Computed values

We ran HSE03 on Mo2SSe2Te (space group P3m1) (+1% biaxial strain in the (0001) plane) and found that its calculated band gap is 0.55 eV. When cubic Rh7Zn (space group Fm-3m) is calculated with r²SCAN, the volume is 13.7 Å³ per atom.